According to r²SCAN on HSE06 geometries, the vacancy–indium complex (Vac$_{N}$–In$_{Ga}$) in hexagonal gallium nitride (charge +2, spin 1/2, about Cs symmetry, nucleus: Ga with 4 N at 1.92 to 2.01 Å, 5.19 Å from the atom with the most spin) has a quadrupole coupling eQVzz/h of ⁶⁹Ga of 19.4 MHz and a net spin on the atom (in its Voronoi cell) of 0.004 electrons.